With TASK, we obtain for the (110) surface plane of AlCo2Ru (space group Fm-3m, #225) (8.2 Å film) (remark: doubtful) an E_vac − EF of 4.45 eV.
With TM, we obtain for the (110) surface plane of Pd2HfSr (space group P4/mmm, #123) (4.8 Å film) an E_vac − EF of 2.95 eV.
With DFT (PBEsol), we obtain for the (110) surface of Hf5MnFe4 (space group P4/mmm) (4.4 Å film) an E_vac − EF of 4.04 eV.
With DFT-LDA, we obtain for the (110) surface plane of FeB-type titanium monosilicide (9.5 Å film) an E_vac − EF of 4.28 eV.
Calculations on the (100) surface plane of GaNiRuV (space group I-4m2, #119) (5.7 Å film) with r2SCAN+rVV10 yield an E_vac − EF of 4.69 eV.
With r2SCAN+SOC, we obtain for the (100) surface plane of Cu2BaSi (space group Pmmn, #59) (12.5 Å film) an E_vac − EF of 2.83 eV.
Calculations on the (100) surface plane of Mo3W2Nb2 (space group C2/m, #12) (14.9 Å film) with vdW-DF-cx yield an E_vac − EF of 3.59 eV.
Calculations on a neutral Si-on-Te antisite defect (Si_Te) in a sheet of silicon telluride (30-atom cell) with HISS yield an E_vac − EF of 4.86 eV.
With r2SCAN meta-GGA, we obtain for the (11-20) surface of Hf2ZrNbN4 (space group P-6m2) (7.7 Å film) an E_vac − EF of 4.05 eV.
Calculations on the (100) surface of Ti2VSi2Ge (space group Cmmm) (10.6 Å film) with r2SCAN meta-GGA yield an E_vac − EF of 4.07 eV.
Calculations on the (110) surface plane of RhSc3 (space group Pnma, #62) (7.8 Å film) with SG4 yield an E_vac − EF of 3.51 eV.
With DFT-LDA, we obtain for the (110) surface of Fe4Al3Si (space group P4/mmm) (9.9 Å film) an E_vac − EF of 4.76 eV.
With HSE06 hybrid DFT, we obtain for the (11-20) surface of Sc2Pd3Sn2 (space group R3m) (11.3 Å film) an E_vac − EF of 3.98 eV.
Calculations on the (100) surface plane of AgMgBa (space group P4/nmm, #129) (7.0 Å film) with HSE06 hybrid DFT yield an E_vac − EF of 2.72 eV.
With r2SCAN meta-GGA, we obtain for a (001) thin film of Ga2Ni2Sr (about 9 Å thick (on the ordered crystal's own axes), with Au for the outermost Ni) an E_vac − EF of 4.22 eV.
Calculations on an isolated sheet of triniobium octabromide with DFT (PBEsol) yield an E_vac − EF of 4.36 eV.
With HSE06 hybrid DFT, we obtain for the (110) surface plane of Ag3Br2Cl2 (space group P-1, #2) (9.2 Å film) an E_vac − EF of 6.73 eV.
Calculations on the (10-10) surface of Zr3In (space group P63/mmc) (10.8 Å film) with DFT-LDA yield an E_vac − EF of 3.71 eV.
Calculations on the (10-10) surface plane of Ti2NbC3 (space group P-3m1, #164) (13.3 Å film) with HSEsol yield an E_vac − EF of 4.12 eV.
Calculations on the (100) surface plane of Ga5MoSc2 (space group I4mm, #107) (6.1 Å film) with HSE06 hybrid DFT yield an E_vac − EF of 4.33 eV.
Calculations on the (100) surface plane of Al2ZnAu2 (space group Pmmn, #59) (10.7 Å film) with SOGGA yield an E_vac − EF of 4.61 eV.
With r2SCAN+SOC, we obtain for a sheet of HfZrTaS6 (space group P312) (1 layer) an E_vac − EF of 5.28 eV.
With r2SCAN+SOC, we obtain for the (110) surface plane of Sn2Au2CuAg (space group Cmme, #67) (10.6 Å film) an E_vac − EF of 4.41 eV.
Calculations on the neutral Se vacancy (V_Se) (next to 1 Sb and 2 Ti) in a sheet of TiSbSe4 (36-atom cell) with DFT (PBEsol) yield an E_vac − EF of 5.39 eV.
Calculations on the (101) surface plane of InFe2Hf3 (space group P4/mmm, #123) (11.7 Å film) with optB86b-vdW yield an E_vac − EF of 3.95 eV.
With HSE06 hybrid DFT, we obtain for a (010) thin film of In2La3 (about 7 Å thick) (remark: doubtful: this k-mesh is coarse for a metal) an E_vac − EF of 3.97 eV.
With r2SCAN meta-GGA, we obtain for the (001) surface plane of PdCaAs2 (space group Cmcm, #63) (9.3 Å film) an E_vac − EF of 4.06 eV.
Calculations on the (10-10) surface plane of Sn6AuPt2 (space group P-31m, #162) (17.3 Å film) with OFR2 yield an E_vac − EF of 4.27 eV.
Calculations on a (010) film of InPd4Sb3 (about 11 Å thick (on the ordered crystal's own axes), with Bi for the outermost Sb) with HISS+SOC yield an E_vac − EF of 4.62 eV.
With r2SCAN meta-GGA, we obtain for the (11-20) surface plane of ZnLaSi (space group P-6m2, #187) (4.2 Å film) an E_vac − EF of 3.36 eV.
Calculations on the (001) surface plane of In2IrLa (space group Cmcm, #63) (4.1 Å film) with HSE06 hybrid DFT yield an E_vac − EF of 3.66 eV.
Calculations on the (110) surface plane of AlCuFeTi (space group F-43m, #216) (4.1 Å film) with DFT-LDA yield an E_vac − EF of 4.28 eV.